DFT results

When the (V_As + N_As) complex in GaAs (q = 0, S = 1/2, approximately C1 symmetry) is calculated with hybrid DFT (HSE06) (remark: this charge is never the stable one), the net spin on all the As atoms is 0.29 electrons, the net spin on all the Ga atoms is 0.63 electrons and the net spin on all the N atoms is 0.08 electrons.